Compound; Case; Theory; Remark; ΔH_298K for the reaction [eV]
reaction 2 MoO2Br2(g) + SiH(CH3)3(g) → Mo(s) + MoOBr2(g) + SiBr2(g) + 3 CO(g) + 5 H2(g); -; CCSD(T) with measured sublimation enthalpies; -; 6.48
reaction Ru(cod)(CO)3(g) + 2 chd(g) → Ru(s) + 10/3 C6H6(g) + 3 CO(g) + 4 H2(g); chd: 1,3-cyclohexadiene, cod: 1,5-cyclooctadiene; ωB97M-V with measured sublimation enthalpies; this method missed its lab check; 0.68
reaction 1/2 [CoCl2]2(g) + 8 SiH2Cl2(g) → CoSi2(s) + 6 SiHCl3(g) + 5 H2(g); -; ωB97M-V with measured sublimation enthalpies and rev-vdW-DF2's formation energy of the solid; this method missed its lab check; -3.83
reaction Rh(acac)3(g) + 3/2 BH3(g) → Rh(s) + 3/2 BH2OC(CH3)(CHC(CH3)(O))(g) + 3/2 Hacac(g); Hacac: acetylacetone (enol), acac: acetylacetonate; ωB97M-V with measured sublimation enthalpies; this method missed its lab check; -3.78